Compound  Case  Theory  In-N distance to the leaving ligand in the reactant [Å]  Total Wiberg-Mayer bond order to the leaving ligand  Relaxed force constant of the bond that breaks [N/m]  Bader charge on the leaving ligand in the reactant [e]  Electronic dissociation energy to unrelaxed fragments [kJ/mol]
the gas-phase reaction InCl2(NHMe) → InCl2 + NHMe  -  PBE0-D3(BJ)  1.987  0.96  258  -0.46  258
gas-phase reaction In(NEtMe)3 → In(NEtMe)2 + NEtMe  -  PBE0-D3(BJ)  2.035  0.84  235  -0.52  232
gas-phase reaction InMe3(NH2Me) → InMe3 + MeNH2  -  PBE0-D3(BJ)  2.411  0.33  59  0.09  84
gas-phase reaction InH2(NHMe) → InH2 + NHMe  -  PBE0-D3(BJ)  2.012  1.03  302  -0.53  301
gas-phase reaction InF3(NCMe) → InF3 + MeCN  NCMe: acetonitrile  PBE0-D3(BJ)  2.263  0.38  91  0.11  123
gas-phase reaction In(NEtMe) → In + NEtMe  -  PBE0-D3(BJ)  2.100  0.95  213  -0.59  256
the gas-phase reaction InEt2(hmds) → InEt2 + hmds  hmds: bis(trimethylsilyl)amido  PBE0-D3(BJ)  2.107  0.67  196  -0.63  373
gas-phase reaction InCl2(NEtMe) → InCl2 + NEtMe  -  PBE0-D3(BJ)  1.989  0.95  325  -0.44  230